Calculated properties

Calculations on an In atom (neighbours O at 2.07, 2.10, 2.12, 2.25 and 2.29 Å; nearest metal Ga at 2.92 Å; 3.22 Å from the defect) at interstitial H (charge 0; as H on metal; nearest metals In at 2.3 Å, Ga at 3.1 Å, In at 3.1 Å, Zn at 3.2 Å and In at 3.2 Å) in a-InGaZnO₄ at a low density of 5.24 g/cm³ with DFT-r2SCAN (remark: a learned potential made the glass; this form is never the stable one in HSE06) yield an integrated s spin density within the atom's PAW sphere of -0.001 electrons, a p-orbital spin population in the atom's PAW sphere of -0.001 electrons and a n_d↑ − n_d↓ in the atom's PAW sphere of 0.000 electrons.